{"formula": "3C-SiC", "case": "Mg(Si), 3C polytype, charge -1, spin 1/2, about C3v symmetry, nucleus: C with 4 Si at 1.88 to 1.89 Å, 2.89 Å from the atom with the most spin, mean of 3 alike", "xc": "HSE", "¹³C isotropic hyperfine parameter a_iso [MHz]": 13.9, "¹³C anisotropic hyperfine parameter b (A∥ = a + 2b) [MHz]": 5.71, "N↑ − N↓ in the atom's Voronoi cell [electrons]": 0.051, "atomic s spin population ρs (PAW sphere) [electrons]": 0.003, "Np↑ − Np↓ in the atom's PAW sphere [electrons]": 0.030}
{"formula": "diamond (C)", "case": "Li(C), charge +1, spin 1, about C3v symmetry, nucleus: C with 3 C at 1.51 Å and 1 Li at 2.24 Å, 2.78 Å from the atom with the most spin", "xc": "r2SCAN on HSE06 geometries", "remark": "may be spin-contaminated; in a test radical the isotropic part was over 25% off the all-electron value", "¹³C isotropic hyperfine parameter a_iso [MHz]": -38.0, "¹³C anisotropic hyperfine parameter b (A∥ = a + 2b) [MHz]": -15.9}